Calculated properties

At the r2SCAN+rVV10 level, h-BN (uniaxial [1-100] strain of -1.2%) shows an effective mass of electrons of 0.54 mₑ.
According to LDA, W3Se3S2Te (Cm) has an effective mass of electrons of 0.56 mₑ.
According to r2SCAN, cotunnite HfO2 ((001)-plane biaxial strain: +3%) has an effective mass of electrons of 0.91 mₑ.
According to PBEsol, ordered Al0.75Ga0.25PS3Se (P1) ((001)-plane biaxial strain: +0.5%) has an effective mass of electrons of 0.73 mₑ.
According to r2SCAN, beta-TaLi3O4 (uniaxial [001] strain of +2%) (remark: doubtful) has an effective mass of electrons of 1.72 mₑ.
According to r2SCAN, NaCuIn2Se4 (Aem2) (remark: doubtful: the gap is so narrow that the bands may be inverted) has an effective mass of electrons of 0.10 mₑ.
At the LDA level, MgHgZnTe3 (Imm2) shows an effective mass of electrons of 0.07 mₑ.
According to mBEEF, C2H6Hg (P21/c) (remark: doubtful) has an effective mass of electrons of 1.09 mₑ.
According to LDA, Mg2SiS4 (P-3m1) has an effective mass of electrons of 0.31 mₑ.
At the optPBE-vdW level, a sheet of Hf4ZrSe10 (remark: doubtful) shows an effective mass of electrons of 0.37 mₑ.
According to PBEsol, ordered Cd0.2Mg0.8O (I4/mmm) has an effective mass of electrons of 0.32 mₑ.
According to optPBE-vdW, Li2TeS4 (I-42m) has an effective mass of electrons of 1.57 mₑ.
At the rev-vdW-DF2 level, HfSSe (P63mc) shows an effective mass of electrons of 0.51 mₑ.
At the r2SCAN level, TiAlAgS4 (C2) shows an effective mass of electrons of 0.89 mₑ.
At the LDA level, RhAuO2 (P63/mmc) shows an effective mass of electrons of 0.55 mₑ.
At the mBJ level, Ca2GeSe4 (Cmmm) shows an effective mass of electrons of 0.28 mₑ.
According to r2SCAN+rVV10, BaLi2PH (Cmcm) has an effective mass of electrons of 0.43 mₑ.
According to r2SCAN, Mg6S4SeTe (Cm) has an effective mass of electrons of 0.27 mₑ.
According to r2SCAN, MoRb4S4 (P-43m) (strained +1.2% in shear between [110] and [001]) (remark: doubtful) has an effective mass of electrons of 1.28 mₑ.
At the PBEsol level, kyanite (Al2SiO5) (P-1) (uniaxial [100] strain of -0.8%) shows an effective mass of electrons of 0.41 mₑ.
At the r2SCAN+D3(BJ)-ATM+SOC level, C14H4I6N4 (P-1) (remark: doubtful) shows an effective mass of electrons of 5.42 mₑ.
At the r2SCAN+D3(BJ)-ATM level, Ag2CuRbSe2 (C2/m) shows an effective mass of electrons of 0.43 mₑ.
According to SCAN, Mg4CdBeS6 (P2/m) has an effective mass of electrons of 0.33 mₑ.
According to TASK, SnCs2Cl2At2 (I4/mmm) has an effective mass of electrons of 0.34 mₑ.
According to MS1, CS2 (Cmce) (at 1 GPa) (remark: doubtful) has an effective mass of electrons of 1.05 mₑ.
According to LDA, CO2 (Pbcn) (at p = 6 GPa) has an effective mass of electrons of 0.98 mₑ.
According to OFR2, ScHgCsF6 (P312) (at the lattice parameters of CsHgGaF6) has an effective mass of electrons of 0.84 mₑ.
At the LDA level, MgIn2HfN4 (P2/m) shows an effective mass of electrons of 0.28 mₑ.
At the PBEsol level, SnHgTl2S4 (C2) (remark: doubtful) shows an effective mass of electrons of 0.36 mₑ.
At the r2SCAN level, ZnN6 (C2) (under biaxial strain of +2.4% in the (010) plane, other dimensions fixed) (remark: doubtful) shows an effective mass of electrons of 1.41 mₑ.
According to HSE06+D3, C6H3Cl3 (C2/c) (at 1 GPa) has an effective mass of electrons of 3.35 mₑ.
At the LDA level, VLiSe2 (R3m) ((0001)-plane biaxial strain: +0.75%) (remark: doubtful) shows an effective mass of electrons of 1.10 mₑ.